- film of CdPd on HfO₂: r2SCAN (remark: a learned potential made the glass; this method failed a lab check: effective work function on HfO₂) Φ_m,eff 4.03 eV
- Cu(111)/tetragonal zirconia-type HfO₂(001) stack: r2SCAN+rVV10 with HSE06 band edges Schottky barrier Φ_n 1.75 eV